- AlGa$_2$InP$_4$ in C2: DFT (PBEsol) V/N 21 A^3/atom